Simulation summary

Nb on Si's site in α-quartz SiO2 (space group P3221) (charge -1, spin 1, about C2 symmetry, nucleus: Nb with 4 O at 1.97 to 2.02 Å, part of the defect and with the most spin) was studied in HSE06 (remark: transition-metal guests' couplings missed their lab check; much of the isotropic part may be the PAW potential's error; the PAW potential put a test molecule's isotropic part far off; the orbital term is left out, and may be large), where its isotropic part of the ⁹³Nb hyperfine tensor equals -3.11 MHz. Within PBEsol on HSE06 geometries, Nb on Si's site in diamond cubic Si (space group Fd-3m) (charge 0, spin 1/2, about D2d symmetry, nucleus: Nb with 4 Si at 2.51 to 2.52 Å, part of the defect and with the most spin) (remark: transition-metal guests' couplings missed their lab check; much of the isotropic part may be the PAW potential's error; the PAW potential put a test molecule's isotropic part far off; the orbital term is left out, and may be large) is found to have an isotropic part of the ⁹³Nb hyperfine tensor of 21.5 MHz.